Computed values

r2SCAN shifted to the HSE06 gap + spin-orbit coupling predicts that Bi2BrF5 (Immm) has a refractive index extrapolated to infinite wavelength of 2.09, an electronic contribution to the dielectric constant of 4.36, a RI at 589 nm of 2.19, a Δn(λ → ∞) of 0.340, a Δn at 589 nm of 0.437 and a V-number of 15.
r2SCAN shifted to the HSE06 gap gives Ag2PSe3 (P212121) a refractive index extrapolated to infinite wavelength of 2.85, an electronic contribution to the dielectric constant of 8.15, a RI at 589 nm of 3.36, a Δn(λ → ∞) of 0.181, a Δn at 589 nm of 0.263 and an energy at which direct absorption first reaches 1 per micrometre of 2.08 eV.
r2SCAN+rVV10 shifted to the HSE06 gap gives C12H10CuIN4 (P-1) a refractive index extrapolated to infinite wavelength of 1.85, an electronic contribution to the dielectric constant of 3.44, a RI at 589 nm of 1.91, a Δn(λ → ∞) of 0.380, a Δn at 589 nm of 0.422 and a V-number of 19.
r2SCAN+rVV10 shifted to the HSE06 gap predicts that C6H5Cl3Se (P-1) has a refractive index extrapolated to infinite wavelength of 2.06, an electronic contribution to the dielectric constant of 4.25, a RI at 589 nm of 2.17, a Δn(λ → ∞) of 0.098, a Δn at 589 nm of 0.109 and a V-number of 12.
r2SCAN shifted to the HSE06 gap + spin-orbit coupling predicts that AcZn2PN4 (I-42m) has a refractive index extrapolated to infinite wavelength of 2.36, an electronic contribution to the dielectric constant of 5.56, a RI at 589 nm of 2.44, a Δn(λ → ∞) of 0.089, a Δn at 589 nm of 0.094 and a V-number of 24.
r2SCAN shifted to the HSE06 gap gives BaAg2TiF8 (P2/m) a refractive index extrapolated to infinite wavelength of 1.63, an electronic contribution to the dielectric constant of 2.67, a RI at 589 nm of 1.66, a Δn(λ → ∞) of 0.045, a Δn at 589 nm of 0.052 and a V-number of 31.
r2SCAN+rVV10 shifted to the HSE06 gap gives MgCd7Te8 (F-43m) a refractive index extrapolated to infinite wavelength of 2.62, an electronic contribution to the dielectric constant of 6.86, a RI at 589 nm of 2.95, an energy at which direct absorption first reaches 1 per micrometre of 1.79 eV, a calculated absorption threshold measured from the band-gap energy of 0.03 eV and an energy at which direct absorption first reaches 10 per micrometre of 2.91 eV.
r2SCAN shifted to the HSE06 gap predicts that YAuS2 (Pnma) has a refractive index extrapolated to infinite wavelength of 2.51, an electronic contribution to the dielectric constant of 6.30, a RI at 589 nm of 2.67, a Δn(λ → ∞) of 0.325, a Δn at 589 nm of 0.383 and a V-number of 12.